DFT results

In3Al3Sb2As4 (P3m1), at 2 GPa by DFT (PBEsol) → softest optical mode frequency at q = 0 (negative if unstable) 27.78 cm^-1
K<sub>2</sub>BaO<sub>2</sub> (P-3m1) by MACE-MPA-0 (machine-learned potential) → ΔH<sub>f</sub> -1.68 eV/atom
famatinite-type InGa<sub>3</sub>N<sub>4</sub> by GFN1-xTB (tight binding) → volume 13.8 Å³ per atom
In<sub>3</sub>GaSe<sub>2</sub>S<sub>2</sub> (R3m), under 3 GPa pressure by rVV10 (remark: without LO-TO splitting) → highest Γ-point phonon frequency 287 cm^-1
Mg<sub>2</sub>Cd<sub>3</sub>S<sub>3</sub>Te<sub>2</sub> (R3m) by r2SCAN meta-GGA → ΔH<sub>f</sub> -0.93 eV/atom
La<sub>3</sub>YAl<sub>8</sub> (P3m1) by r2SCAN+SOC → density of states within about 0.4 eV of the Fermi energy 0.559 states/eV per atom
strontium difluoride (P4<sub>2</sub>/mnm) by AFQMC → cohesive energy E<sub>c</sub> 5.224 eV/atom [measured: SrF2 (Fm-3m): cohesive energy 367.1 kcal/mol, or 5.306 eV per atom]
Ti<sub>2</sub>CoAl<sub>8</sub> (P4/mmm) by r2SCAN meta-GGA → electrical resistivity at 300 K 18.1 uOhm cm
Ca<sub>2</sub>InO<sub>3</sub>Cl (P4/nmm) by MACE-MPA-0+D3(BJ) (machine-learned potential) → volume 16.1 Å³ per atom
CsIn<sub>2</sub> (Imma) by WC → density of states within about 0.2 eV of the Fermi energy 0.802 states/eV per atom
Ga8NP7 (P-4m2) by PET-OMat-S (machine-learned potential) → ΔH<sub>f</sub> -0.37 eV/atom
Mg5SSe4 (I4/mmm) by HSE06 hybrid DFT → calculated band gap E<sub>g</sub> 2.84 eV